Simulation summary

compound	case	theory	remark	solute binding energy relative to a substitutional site in bulk Ru, negative if bound [eV]
Al solute at the (101̄1)[12̄10] symmetrical tilt grain boundary in hcp Ru	substitutional at the most open Ru site, one solute per 0.66 nm²	DFT-r2SCAN	this method missed its lab check	-0.03